a Si dangling bond (backed by two Si and one O) with added S near the interface of HfO2/SiO2 on Si(001), 0.5 Å into the Si from interface 4, the lower (001) face of Si against SiO2 by HISS (remark: one site in one model; the site was built around H, so may be tight; a lower structure may be missing; the passivant also bonds to other atoms; its rebonding leaves an atom further out short of a bond; not checked against measurements) => binding energy with respect to atomic S (positive = exothermic binding), q = +1 → +1 3.75 eV, binding energy with respect to atomic S (positive = exothermic binding), q = 0 → 0 3.77 eV, E_b vs. free S atom (E_F = E_V of Si, positive if bound) 3.75 eV
Si dangling bond (backed by two O and one Si) with added S near the interface of SiO2 on Si(001) (model 2), d_int = 0.9 Å (in a-SiO2, from interface #1) by HISS (remark: one site in one model; the defect moves or rebonds away from this site; the site was built around H, so may be tight; a lower structure may be missing; the passivant also bonds to other atoms; not checked against measurements) => binding energy with respect to atomic S (positive = exothermic binding), q = +1 → +1 0.40 eV